Calculated properties

Sc3LuO6 in P3m1 was studied in DFT (LDA), where its orientationally averaged effective hole mass (harmonic average) equals 0.856 mₑ.

Within mBEEF, Tl2PdHgI6 in C2/m (remark: doubtful) is found to have an orientationally averaged effective hole mass (harmonic average) of 1.504 mₑ.

Within DFT-PBEsol, Mg2In2BrCl5 in I4/mmm is found to have an orientationally averaged effective hole mass (harmonic average) of 0.706 mₑ, a Voigt–Reuss–Hill shear modulus of 19.45 GPa, a Young's modulus (Voigt–Reuss–Hill average) of 49.52 GPa, a highest Γ-point phonon frequency of the simulation cell of 306.1 cm-1, a Poisson's ratio (Voigt–Reuss–Hill average) of 0.273 and a polycrystalline longitudinal elastic wave velocity vl of 4.155 km s⁻¹.

Within DFT-r2SCAN, K5AuI4 in I4/mmm is found to have an orientationally averaged effective hole mass (harmonic average) of 7.903 mₑ.

KBrF2 in P6_3/mmc was studied in DFT-PBEsol, where its orientationally averaged effective hole mass (harmonic average) equals 2.179 mₑ, its C11 equals 23.70 GPa, its C12 equals 11.67 GPa, its C13 equals 15.08 GPa and its C33 equals 32.47 GPa.

IrTaO4 in I4_1md was studied in DFT-PBEsol, where its orientationally averaged effective hole mass (harmonic average) equals 1.131 mₑ, its Voigt–Reuss–Hill shear modulus equals 88.61 GPa, its Young's modulus (Voigt–Reuss–Hill average) equals 239.4 GPa, its C11 equals 562.1 GPa and its C12 equals 37.44 GPa.

Within BEEF-vdW, MgMoO4 in P2_1/c (remark: doubtful) is found to have an orientationally averaged effective hole mass (harmonic average) of 3.837 mₑ.

Na3Ag3Sb2 in R-3m was studied in r2SCAN+SOC, where its orientationally averaged effective hole mass (harmonic average) equals 0.239 mₑ.

Within DFT-r2SCAN, TlHIBr in Ima2 is found to have an orientationally averaged effective hole mass (harmonic average) of 0.513 mₑ, a highest Γ-point phonon frequency of the simulation cell of 1203 cm-1 and an enthalpy of mixing ΔH_mix from the I4/mcm end members TlHBr2 and TlHI2 of -0.072 meV per atom.

Within PBEsol+D3(BJ), BeZnS2 in P-4m2 is found to have an orientationally averaged effective hole mass (harmonic average) of 0.429 mₑ, a Voigt–Reuss–Hill shear modulus of 47.04 GPa, a Young's modulus (Voigt–Reuss–Hill average) of 120.6 GPa, a C11 of 162.6 GPa and a C12 of 38.58 GPa.

Ag2SrI4 in C2/m was studied in SCAN, where its orientationally averaged effective hole mass (harmonic average) equals 0.877 mₑ.

Within HISS, Cu2Ga2SeSTe2 in C2 is found to have an orientationally averaged effective hole mass (harmonic average) of 0.288 mₑ, a Voigt–Reuss–Hill shear modulus of 31.63 GPa, a Young's modulus (Voigt–Reuss–Hill average) of 81.20 GPa, a highest Γ-point phonon frequency of the simulation cell of 328.6 cm-1, an enthalpy of mixing ΔH_mix from the I212121 end members CuGaSTe and CuGaSeTe of -1.268 meV per atom and a Poisson's ratio (Voigt–Reuss–Hill average) of 0.284.

RbCsAg3AuSb2 in Cm was studied in N12, where its orientationally averaged effective hole mass (harmonic average) equals 0.367 mₑ.

YGaO3 in R32 was studied in DFT-HSE06 (remark: doubtful), where its orientationally averaged effective hole mass (harmonic average) equals 1.933 mₑ.

NiPtBr6 in R-3 was studied in DFT-HSE06 (remark: not the ground state; doubtful), where its orientationally averaged effective hole mass (harmonic average) equals 0.846 mₑ.

Within TASK, Mg6SiO8 in Fm-3m is found to have an orientationally averaged effective hole mass (harmonic average) of 2.546 mₑ.

Within vdW-DF-C09, ZnC2N2S2 in C2/m (remark: doubtful) is found to have an orientationally averaged effective hole mass (harmonic average) of 1.044 mₑ.

Al5P2As3 in I-4m2 was studied in DFT-PBEsol, where its orientationally averaged effective hole mass (harmonic average) equals 0.299 mₑ, its Voigt–Reuss–Hill shear modulus equals 41.92 GPa, its Young's modulus (Voigt–Reuss–Hill average) equals 106.6 GPa, its C11 equals 142.6 GPa and its C12 equals 32.82 GPa.

SnZn4Se5 in I-4 was studied in AM05, where its orientationally averaged effective hole mass (harmonic average) equals 0.891 mₑ.

Within DFT-PBEsol, Ba2TiMnO6 in Fm-3m (remark: not the ground state; doubtful) is found to have an orientationally averaged effective hole mass (harmonic average) of 3.909 mₑ.

Within DFT-r2SCAN, CaZn5O6 in C222 is found to have an orientationally averaged effective hole mass (harmonic average) of 1.036 mₑ.

Ra2ZnF6 in P-3m1 was studied in r2SCAN+D3(BJ)-ATM (remark: doubtful), where its orientationally averaged effective hole mass (harmonic average) equals 3.829 mₑ.

Li4SSe in P4/mmm was studied in DFT-r2SCAN, where its orientationally averaged effective hole mass (harmonic average) equals 0.716 mₑ.

Within DFT-PBEsol, Cs2Be2BrCl5 in Cm (remark: doubtful: two programs disagree under PBEsol) is found to have an orientationally averaged effective hole mass (harmonic average) of 4.034 mₑ.